Calculated properties

When the (001) surface of Sc5N4P in I4/m (9.5 Å film) is calculated with DFT-PBE, the average nearest-neighbor distance is 2.212 Å, the film thickness (nucleus to nucleus) is 8.225 Å and the minimum nearest-neighbour distance is 2.148 Å.
We ran DFT-r2SCAN on the (010) surface of TaVO5 in P21/m (9.3 Å film) and found that its average nearest-neighbor distance is 1.775 Å, its film thickness (nucleus to nucleus) is 8.492 Å and its minimum nearest-neighbour distance is 1.580 Å.
When the (110) surface of B2 WMo in Pm-3m (17.8 Å film) is calculated with DFT-r2SCAN, the average nearest-neighbor distance is 2.700 Å, the film thickness (nucleus to nucleus) is 15.54 Å and the minimum nearest-neighbour distance is 2.646 Å.
When an isolated sheet of 2H-WTe2 (2 monolayers) is calculated with rev-vdW-DF2, the average nearest-neighbor distance is 2.735 Å, the z_max − z_min of the atomic positions is 10.69 Å and the mean spacing of neighbouring layers is 7.049 Å.
When the (010) facet of ordered GeS0.5Te0.5 in Cm, No. 8 (film 6.0 angstroms in thickness) is calculated with DFT-PBEsol, the average nearest-neighbor distance is 2.485 Å, the film thickness (nucleus to nucleus) is 4.142 Å and the minimum nearest-neighbour distance is 2.227 Å.
When an isolated sheet of lead oxide PbO in P4/nmm, No. 129 (2 monolayers) is calculated with rVV10, the average nearest-neighbor distance is 2.361 Å, the z_max − z_min of the atomic positions is 7.497 Å and the mean spacing of neighbouring layers is 5.081 Å.
When the (110) facet of aluminum antimonide AlSb (film 13.1 angstroms in thickness) is calculated with DFT-PBEsol, the average nearest-neighbor distance is 2.661 Å, the film thickness (nucleus to nucleus) is 11.46 Å and the minimum nearest-neighbour distance is 2.645 Å.
When the (110) surface of AgCdSb in F-43m (6.9 Å film) is calculated with DFT-PBEsol, the average nearest-neighbor distance is 2.767 Å, the film thickness (nucleus to nucleus) is 5.021 Å and the minimum nearest-neighbour distance is 2.703 Å.
When the (11-20) surface of O2-LiCoO2 in P63mc (5.6 Å film) is calculated with DFT-PBEsol, the average nearest-neighbor distance is 1.846 Å, the film thickness (nucleus to nucleus) is 4.100 Å and the minimum nearest-neighbour distance is 1.814 Å.
We ran DFT-PBEsol on the (001) facet of magnesium iron oxide MgFe2O3 in I4/mmm, No. 139 (film 6.4 angstroms in thickness) and found that its average nearest-neighbor distance is 2.100 Å, its film thickness (nucleus to nucleus) is 4.291 Å and its minimum nearest-neighbour distance is 2.100 Å.
We ran DFT-PBE on the (11-20) facet of ordered Ba0.5Sr0.5F2 in R-3m, No. 166 (film 4.3 angstroms in thickness) and found that its average nearest-neighbor distance is 2.452 Å, its film thickness (nucleus to nucleus) is 2.321 Å and its minimum nearest-neighbour distance is 2.410 Å.
We ran DFT-PBEsol on a slab cut parallel to the (100) plane of Ti2BC (thickness t ≈ 9 Å (ordered-cell indices), Zr substitution at the outermost Ti sites) and found that its average nearest-neighbor distance is 2.016 Å, its z_max − z_min of the atomic positions is 7.768 Å and its minimum distance d_min from a substitution site to any atom in the rest of the slab is 2.188 Å.
We ran DFT-PBE on an isolated sheet of ordered Ta0.5Nb0.5MoS4 and found that its average nearest-neighbor distance is 2.434 Å, its z_max − z_min of the atomic positions is 3.124 Å, its a-axis length is 6.558 Å, its b lattice parameter is 11.36 Å, its average distance between Nb and its 6 nearest neighbours is 2.465 Å and its average distance between Ta and its 6 nearest neighbours is 2.461 Å.
When the (110) facet of bcc K (film 11.2 angstroms in thickness) is calculated with DFT-PBE, the average nearest-neighbor distance is 4.539 Å, the film thickness (nucleus to nucleus) is 7.441 Å and the minimum nearest-neighbour distance is 4.539 Å.
We ran DFT-PBEsol on the (10-11) facet of GeSb2Te4 in R-3m, No. 166 (film 3.7 angstroms in thickness) and found that its average nearest-neighbor distance is 2.880 Å, its film thickness (nucleus to nucleus) is 3.943 Å and its minimum nearest-neighbour distance is 2.834 Å.
When a slab cut parallel to the (110) plane of strontium telluride SrTe (~9 Å thick, outermost Sr replaced by Pb) is calculated with DFT-PBEsol, the average nearest-neighbor distance is 3.124 Å, the z_max − z_min of the atomic positions is 7.125 Å and the minimum distance d_min from a substitution site to any atom in the rest of the slab is 3.085 Å.
We ran DFT-PBE on the (100) facet of intermetallic ZrCuInBi in P4/nmm, No. 129 (film 6.3 angstroms in thickness) and found that its average nearest-neighbor distance is 2.871 Å, its film thickness (nucleus to nucleus) is 4.659 Å and its minimum nearest-neighbour distance is 2.704 Å.
We ran DFT-PBEsol on the (100) facet of cobalt indium antimonide Co2InSb in C2/m, No. 12 (film 12.1 angstroms in thickness) and found that its average nearest-neighbor distance is 2.502 Å, its film thickness (nucleus to nucleus) is 10.50 Å and its minimum nearest-neighbour distance is 2.451 Å.
When an isolated sheet of ordered Mg0.5Cd0.5Cl2 in P2/c, No. 13 (1-layer slab) is calculated with PBE+D3(BJ), the average nearest-neighbor distance is 2.540 Å, the z_max − z_min of the atomic positions is 2.886 Å, the a-axis length is 6.436 Å and the b lattice parameter is 7.473 Å.
When the (11-20) facet of platinum telluride PtTe2 in P-3m1, No. 164 (film 10.1 angstroms in thickness) is calculated with DFT-PBE, the average nearest-neighbor distance is 2.633 Å, the film thickness (nucleus to nucleus) is 8.198 Å and the minimum nearest-neighbour distance is 2.603 Å.
We ran DFT-PBEsol on the (11-20) facet of TaSiC2 in P63mc, No. 186 (film 4.8 angstroms in thickness) and found that its average nearest-neighbor distance is 1.877 Å, its film thickness (nucleus to nucleus) is 3.293 Å and its minimum nearest-neighbour distance is 1.788 Å.
When the (111) facet of antifluorite Be2B (film 13.2 angstroms in thickness) is calculated with DFT-PBE, the average nearest-neighbor distance is 1.962 Å, the film thickness (nucleus to nucleus) is 11.53 Å and the minimum nearest-neighbour distance is 1.929 Å.
When the (010) facet of platinum nickel silicide PtNiSi2 in Pmc21, No. 26 (film 17.6 angstroms in thickness) is calculated with DFT-PBE, the average nearest-neighbor distance is 2.337 Å, the film thickness (nucleus to nucleus) is 16.27 Å and the minimum nearest-neighbour distance is 2.286 Å.
We ran DFT-r2SCAN on the (110) surface of TiTaRu2 in P4/mmm (8.7 Å film) and found that its average nearest-neighbor distance is 2.618 Å, its film thickness (nucleus to nucleus) is 6.782 Å and its minimum nearest-neighbour distance is 2.537 Å.